When tetragonal PdTi2Zr [P4/mmm, #123] is calculated with PBEsol+SOC, the N(E) within ~0.2 eV of E_F is 1.007 states/eV per atom and the average Fermi velocity is 2.696 10⁵ m/s. We ran DFT-LDA on hexagonal CuSrGe [P6_3/mmc, #194] (ε_biax = +1.6% in the (11-20) plane) and found that its N(E) within ~0.2 eV of E_F is 0.729 states/eV per atom, its E(ε) − E(0) is 3.167 meV/atom and its half-trace of the in-plane stress tensor (compression negative) is 1.494 GPa. We ran hybrid DFT (HSE06) on orthorhombic CoYSi2 [Cmcm, #63] and found that its N(E) within ~0.2 eV of E_F is 0.178 states/eV per atom. When orthorhombic NaSe [Immm, #71] is calculated with mBEEF, the N(E) within ~0.2 eV of E_F is 0.309 states/eV per atom and the average Fermi velocity is 6.418 10⁵ m/s.